1. Ti3Cu [Pm-3n, No. 223], on the lattice of Ti3Pd: HSE06 hybrid DFT calculated band gap 0.00 eV